Computed values

- Mg2Cd4Se3Te3 [P3m1, No. 156], -2.4% uniaxial deformation along [11-20]: DFT-PBEsol average Poisson strain 0.818 %